formula & space group & case & functional & largest local magnetic moment (spin contribution) [μ_B] \\
\hline
KNa$_2$Mn$_2$O$_4$ & Cmcm & - & PBE+U & 3.730 \\
KAg$_7$Mn$_2$O$_6$ & C2/m & - & DFT-r2SCAN & 3.590 \\
Li$_3$VO$_4$ & Pmn2$_1$ & - & DFT-r2SCAN & 0.000 \\
RbAlVO4 & Cm & - & DFT-r2SCAN & 0.890 \\
Mo3ReS8 & P-6m2 & biaxially strained by +3% in the (0001) plane & DFT-PBE & 0.284 \\
CrFeO3 & R3c & - & SCAN & 3.949 \\
FePtGe$_2$ & P2$_1$ & +2.4% (001) biaxial strain & DFT-r2SCAN & 2.383 \\
SrFeAlO$_4$ & C2 & - & DFT-r2SCAN & 3.890 \\
Ba3FeV2O9 & P63/mmc & - & PBE+U & 3.740 \\
VS$_2$ & - & two-dimensional crystal, in-plane uniaxial ε = +3%, ⊥ shortest lattice translation & MS2 & 0.897 \\
PrH$_3$O$_3$ & P6$_3$/m & - & HSEsol & 1.904 \\
NiBr$_2$ & - & two-dimensional crystal, constrained to the NiCl$_2$ lattice & DFT-PBEsol & 1.364 \\